Simulation summary

1. an adlayer of CN on Al-terminated θ-CuAl2(001), 1.46 nm² cell: optB88-vdW//rev-vdW-DF2 (remark: not checked against measurements; the surface itself rearranges) average formation energy ΔE_form per adsorbed species at 4.1 adsorbates/nm², with gaseous CH₄, NH₃ and H₂ as references 1.97 eV, average formation energy ΔE_form per adsorbed species at 6.8 adsorbates/nm², with gaseous CH₄, NH₃ and H₂ as references 2.04 eV
2. Ge, Cu at a substitutional site, at the measured lattice, charge -3, atom: Cu with 4 Ge at 2.28 Å, part of the defect: HSE06 ΔSCF on r2SCAN geometries (remark: such values missed their lab check, which had only other elements; one k-point can split like atoms by about 0.3 eV) Cu 2p XPS chemical shift vs. interstitial Cu (q = +1) -1.69 eV